## ferroelectric orthorhombic hafnium(IV) oxide, nitrogen replacing oxygen, charge +2, spin 1/2, on the O site with 3 Hf at a mean 2.10 Å, about C1 symmetry, nucleus: Hf with 7 O at 2.08 to 2.28 Å, 3.08 Å from the atom with the most spin
HSE results
remark: the electron may be partly the host's own
local spin population from Voronoi analysis: 0.008 electrons
spin-up minus spin-down s occupation in the atom's PAW sphere: 0.001 electrons
p-projected spin magnetization within the atom's PAW sphere: 0.001 electrons
integrated d spin density inside the atomic PAW sphere: 0.006 electrons

## diamond cubic elemental silicon, substitutional manganese, charge -1, spin 2, about Cs symmetry, nucleus: Si with 3 Si at 2.32 to 2.36 Å and 1 Mn at 2.43 Å, 2.43 Å from the atom with the most spin, mean of 2 alike
PBEsol on HSE06 geometries results
remark: may be spin-contaminated
local spin population from Voronoi analysis: 0.019 electrons

## beta-trisilicon tetranitride (space group #176), carbon replacing nitrogen adjacent to aluminum replacing silicon, charge +1, spin 1/2, on the N site with 3 Si at a mean 1.73 Å, about C1 symmetry, nucleus: C with 1 N at 1.54 Å, 2 Si at 1.93 Å and 1 Al at 2.26 Å, part of the defect and with the most spin
r2SCAN on HSE06 geometries results
local spin population from Voronoi analysis: 0.581 electrons

## α-quartz SiO2 (space group P3221), F on O's site next to F on O's site, charge +1, spin 1/2, about C1 symmetry, nucleus: Si with 2 O at 1.58 Å and 2 F at 1.59 to 1.86 Å, 2.84 Å from the atom with the most spin
DD-PBE0 on HSE06 geometries results
remark: this charge is never the stable one
local spin population from Voronoi analysis: 0.209 electrons

## monoclinic zirconium(IV) oxide (space group #14), arsenic replacing oxygen, charge +2, spin 1/2, on the O site with 3 Zr at a mean 2.09 Å, about C1 symmetry, nucleus: Zr with 6 O at 2.05 to 2.21 Å and 1 As at 2.58 Å, 2.58 Å from the atom with the most spin
DD-PBE0 on HSE06 geometries results
remark: this charge is never the stable one
local spin population from Voronoi analysis: 0.058 electrons

## diamond (carbon), substitutional oxygen, charge +1, spin 1/2, about C3v symmetry, nucleus: C with 4 C at 1.48 to 1.54 Å, 1.48 Å from the atom with the most spin, mean of 3 alike
r2SCAN on HSE06 geometries results
local spin population from Voronoi analysis: -0.007 electrons

## wurtzite gallium mononitride, gallium vacancy adjacent to silicon replacing gallium, charge -1, spin 1/2, about C1 symmetry, nucleus: Si with 4 N at 1.69 to 1.81 Å, part of the defect, 5.15 Å from the atom with the most spin
PBEsol on HSE06 geometries results
local spin population from Voronoi analysis: 0.000 electrons

## 4H-carborundum, interstitial oxygen atom adjacent to oxygen replacing carbon, 4H polytype, charge +1, spin 1/2, on the hexagonal site of C, about Cs symmetry, nucleus: C with 4 Si at 1.87 to 1.89 Å, 4.68 Å from the atom with the most spin
r2SCAN on HSE06 geometries results
remark: this charge is never the stable one
local spin population from Voronoi analysis: 0.019 electrons

## InGaZnO4 (space group P2/m), Cr on Ga's site, Ga and Zn ordered in rows, charge 0, spin 3/2, about Cs symmetry, nucleus: Cr with 5 O at 1.90 to 2.04 Å, part of the defect and with the most spin
r2SCAN on HSE06 geometries results
local spin population from Voronoi analysis: 2.769 electrons

## rutile tin(IV) oxide (space group #136), nitrogen replacing oxygen, charge 0, spin 1/2, about C2v symmetry, nucleus: Sn with 6 O at 2.04 to 2.07 Å, 4.7 Å from the atom with the most spin
DD-PBE0 on HSE06 geometries results
local spin population from Voronoi analysis: -0.001 electrons

## bixbyite diindium trioxide (space group #206), oxygen interstitial adjacent to titanium replacing indium, charge 0, spin 1/2, on the In site with 6 O at a mean 2.19 Å, about C1 symmetry, nucleus: Ti with 7 O at 1.85 to 2.23 Å, part of the defect, 1.85 Å from the atom with the most spin
DD-PBE0 on HSE06 geometries results
remark: this charge is never the stable one
local spin population from Voronoi analysis: -0.045 electrons

## zinc-blende SiGe (space group #216), germanium vacancy, an ordered alloy, charge -3, spin 1/2, about C2v symmetry, nucleus: Si with 4 Ge at 2.41 to 2.46 Å, 4.39 Å from the atom with the most spin, mean of 2 alike
DD-PBE0 on HSE06 geometries results
remark: a lower, rearranged state exists; the state is in doubt
local spin population from Voronoi analysis: 0.042 electrons